Computed values

[r²SCAN+rVV10] a shorted capacitor of polar (Pca21) HfO2 (001) between Ti-ended TiN(111) electrodes, 8 cation planes thick, rock-salt TiN strained to fit the film, abrupt single-domain model, polarization counted from cubic fluorite, with 1/2 O removed and 1/2 N added for each outermost cation at its top interface, polarized away from the top interface, planes counted from the interface that the polarization points away from (remark: not checked against measurements): average cation Bader charge in cation layer 1 = 2.28 e, average cation Bader charge in cation layer 2 = 2.65 e, average cation Bader charge in cation layer 3 = 2.66 e, average cation Bader charge in cation layer 4 = 2.66 e, average cation Bader charge in cation layer 5 = 2.66 e, average cation Bader charge in cation layer 6 = 2.66 e